When amorphous Sn80Hf20 oxide is calculated with DFT-r2SCAN (remark: a learned potential made the glass), the static relative permittivity is 14.995.
We ran DFT-r2SCAN on hafnium aluminum oxide glass (Al/(Hf+Al) = 0.27) (remark: a learned potential made the glass) and found that its static relative permittivity is 16.032.
When SiBON glass (35.6 at.% Si, 3.5 at.% B, 29.8 at.% O and 31.1 at.% N) is calculated with DFT-r2SCAN (remark: a learned potential made the glass), the static relative permittivity is 5.457.
We ran DFT-r2SCAN on AlCaON glass (33 at.% Al, 13.5 at.% Ca, 34.8 at.% O and 18.7 at.% N) (remark: a learned potential made the glass) and found that its static relative permittivity is 10.648.
We ran DFT-r2SCAN on hafnium tantalum zirconium aluminum oxide glass (Ta/(Hf+Ta+Zr+Al) = 0.28, Zr/(Hf+Ta+Zr+Al) = 0.09, Al/(Hf+Ta+Zr+Al) = 0.05) (remark: a learned potential made the glass) and found that its static relative permittivity is 18.299.
We ran DFT-r2SCAN on Se-Ge-Te glass (30 at.% Ge and 28 at.% Te, balance Se) (remark: a learned potential made the glass) and found that its static relative permittivity is 13.903.
We ran DFT-r2SCAN on AlSrSiON glass (26.9 at.% Al, 13 at.% Sr, 6.5 at.% Si, 28.4 at.% O and 25.2 at.% N) (remark: a learned potential made the glass) and found that its static relative permittivity is 10.761.
When Al-Y-O glass (cation ratio Al:Y = 64:36) is calculated with DFT-r2SCAN (remark: a learned potential made the glass), the static relative permittivity is 12.889.